| Formula | Symmetry | Theory | DOS within ~0.2 eV of E<sub>F</sub> [states/eV per atom] |
|---|---|---|---|
| Zr<sub>2</sub>CB | Pmma | BEEF-vdW | 0.400 |
| Ga4AsBi3 | R3m | rVV10 | 0.120 |